DFT results

Q: What does PBEsol give for MnCoCu₂Te₄ (P4̄2m, tetragonal)?
A: The average DOS within approximately ±0.4 eV of the Fermi level is 0.611 states/eV per atom and the maximum local spin moment is 2.938 μ_B.

Task: estimate the r2SCAN result for Y₆In₃O₂ (I4/mmm, tetragonal) (+2.4% (001) biaxial strain).
Answer: average DOS within approximately ±0.4 eV of the Fermi level 0.428 states/eV per atom, strain energy Es 10.12 meV atom⁻¹ and mean in-plane stress σ∥ (positive = tensile) 2.800 GPa

Q: What does r2SCAN give for Sc₄MnRu (Pmmn, orthorhombic)?
A: The average DOS within approximately ±0.4 eV of the Fermi level is 0.828 states/eV per atom, the spin polarization P close to the Fermi level is -8.98 % and the maximum local spin moment is 3.878 μ_B.

Q: What does PBEsol give for Pt2NiAgTi8 (P2/m)?
A: The average DOS within approximately ±0.4 eV of the Fermi level is 1.307 states/eV per atom.

Q: What does rev-vdW-DF2 give for V₂Sn₃S₆Se₄ (P3m1, trigonal) (ε_[112̄0] = +2%, uniaxial) (remark: doubtful: the cells may differ in a second way, such as a distortion that only some of them made, so their differences needn't come from the stated change)?
A: The average DOS within approximately ±0.4 eV of the Fermi level is 0.416 states/eV per atom.

Task: estimate the v2-sregTM result for Ti₂Se₃Te (P6̄m2, hexagonal) (ε_[0001] = -1.2%, uniaxial).
Answer: average DOS within approximately ±0.4 eV of the Fermi level 0.613 states/eV per atom

Task: estimate the PBEsol result for Y₂ScNi₉ (R3̄m, rhombohedral) (P = 6 GPa).
Answer: average DOS within approximately ±0.4 eV of the Fermi level 0.964 states/eV per atom, maximum local spin moment 0.005 μ_B and spin polarization P close to the Fermi level -4.28 %

Q: What does PBEsol give for Pd₈Sn₃ (C2/m, monoclinic) (ε_[100] = +3%, uniaxial) (remark: doubtful: the average over energy may be far from the value at the Fermi level itself, and can even change the other way)?
A: The average DOS within approximately ±0.4 eV of the Fermi level is 0.460 states/eV per atom.

Q: What does HSE06 give for W2NiPt (I4/mmm)?
A: The average DOS within approximately ±0.4 eV of the Fermi level is 0.573 states/eV per atom.

Q: What does PBEsol give for SbNi₈CuSn₂ (P3m1, trigonal)?
A: The average DOS within approximately ±0.4 eV of the Fermi level is 0.717 states/eV per atom.

Task: estimate the MVS result for Ga2AlTe4 (Aem2).
Answer: average DOS within approximately ±0.4 eV of the Fermi level 0.210 states/eV per atom

Task: estimate the HISS+SOC result for Hf₄MnGa (P4/mcc, tetragonal).
Answer: average DOS within approximately ±0.4 eV of the Fermi level 0.717 states/eV per atom

Q: What does HSE06+D3(BJ) give for NbTe₂ (P6₃/mmc, hexagonal) (+2% (0001) biaxial strain)?
A: The average DOS within approximately ±0.4 eV of the Fermi level is 0.561 states/eV per atom.

Q: What does PBEsol give for NbRuCoAl₉ (R3, rhombohedral)?
A: The average DOS within approximately ±0.4 eV of the Fermi level is 0.562 states/eV per atom, the spin polarization P close to the Fermi level is -21.63 % and the maximum local spin moment is 1.035 μ_B.

Q: What does GAM give for Au₂Sn₃Pb (P4₂/mcm, tetragonal) (remark: doubtful: the k-mesh, or the interpolation on it, may be too coarse)?
A: The average DOS within approximately ±0.4 eV of the Fermi level is 0.626 states/eV per atom.

Task: estimate the HSE06 result for La₂Co₂SiGeP₂ (P2₁/m, monoclinic) (spin polarisation off).
Answer: average DOS within approximately ±0.4 eV of the Fermi level 0.299 states/eV per atom

Task: estimate the HSE06 result for Sn2In2Te5 (P-3m1) (P-3m1 order with 0% unlike pairs).
Answer: average DOS within approximately ±0.4 eV of the Fermi level 0.313 states/eV per atom

Task: estimate the SOGGA11 result for Sc₄NiIn₃ (P4/mmm, tetragonal) (spin polarisation off).
Answer: average DOS within approximately ±0.4 eV of the Fermi level 0.777 states/eV per atom and ΔE relative to the ferromagnetic (FM) start 33.52 meV per Ni atom

Task: estimate the EV93 result for orthorhombic perovskite SrMoO₃ (Imma, orthorhombic) (+1.6% (001) biaxial strain).
Answer: average DOS within approximately ±0.4 eV of the Fermi level 0.403 states/eV per atom

Task: estimate the r2SCAN result for ZrTiPt₁₀P₂ (I4/mmm, tetragonal) (constrained to the TiAlPt₁₀P₂ lattice).
Answer: average DOS within approximately ±0.4 eV of the Fermi level 0.445 states/eV per atom

Q: What does optPBE-vdW give for Nb₂CoIrNi₈ (P4̄m2, tetragonal) (ε_[100] = +0.8%, uniaxial)?
A: The average DOS within approximately ±0.4 eV of the Fermi level is 1.054 states/eV per atom, the spin polarization P close to the Fermi level is -25.06 % and the maximum local spin moment is 1.433 μ_B.

Task: estimate the r2SCAN result for HfPd9Ga2 (P4/mmm).
Answer: average DOS within approximately ±0.4 eV of the Fermi level 0.571 states/eV per atom, G_VRH 58.40 GPa, VRH Young's modulus 158.0 GPa, C11 226.2 GPa, C12 153.8 GPa and C13 158.7 GPa

Q: What does PBEsol give for Fe₄PdPtB₄ (P4/m, tetragonal) (spin polarisation off)?
A: The average DOS within approximately ±0.4 eV of the Fermi level is 1.158 states/eV per atom and the energy relative to the ferromagnetically initialized state is 159.3 meV per Fe atom.

Task: estimate the HSE06 result for Nb₁₀PdPt (C2/m, monoclinic).
Answer: average DOS within approximately ±0.4 eV of the Fermi level 0.718 states/eV per atom